Computed values

With DFT (PBEsol), we obtain for SrCd [Pm-3m] a unit-cell edge length a of 3.978 Å. Experimentally, it has a = 4.003 Å (cubic). Calculations on tetragonal (P42/nmc) HfO2 co-doped with 6.25 at.% Y and 6.25 at.% Ta (cation basis) (relaxed lattice parameters and positions (zero stress), one Hf28Y2Ta2O64 SQS, no configurational averaging) with r2SCAN meta-GGA (remark: not checked against measurements; the tetragonal cell is distorted, and is tetragonal only on average) yield a direction-averaged optical permittivity of 4.73. With ωB97M-V/SMD//B3LYP-D4, we obtain for Si–C acid hydrolysis by H3O⁺(aq) in SiC or SiCO modeled as a Si(OH)3-CH2SiH3 cluster (adduct-free direct pathway, 1 M etchant, 4 added explicit waters) (remark: this method missed its lab check; probably too high, as the hydronium must stay beside the bond) an electronic energy of the reactant complex relative to the isolated reactants of -42.9 kJ/mol, an electronic energy of the first transition state relative to the separated reactants (H transfer) of 99.9 kJ/mol, an electronic energy of the intermediate relative to the separated reactants (with the bond whole) of 79.9 kJ/mol, an electronic energy of the second transition state relative to the separated reactants (Si-O forms, Si-C breaks and H transfer) of 96.3 kJ/mol and a ΔE_elec of the product complex vs. separated reactants of -110.2 kJ/mol. With PBE0-D3(BJ)//ωB97X-D3(BJ), we obtain for the gas-phase dissociative electron attachment e⁻ + Se(NEtMe)(OH) → Se(NEtMe) + OH⁻ (remark: not checked against measurements) a thermochemical reaction threshold ΔE(0 K) of 0.91 eV.